Computed values

## Cs3Ag intermetallic [Cmcm]
r2SCAN results
formation energy: 0.04 eV/atom

## CuCrTe2 [P-3m1]
r2SCAN results
bulk modulus: 69 GPa